Calculated properties

DFT-r2SCAN predicts that the (100) surface of LaOsGe3 (space group I4mm, no. 107) (slab thickness = 8.8 Å) has an E_vac − E_F of 4.3 eV.

DFT-r2SCAN gives the (010) surface of SrCuMnSe3 (space group P2_1/m, no. 11) (slab thickness = 3.9 Å) a net spin moment of 0.7 Bohr magnetons per atom.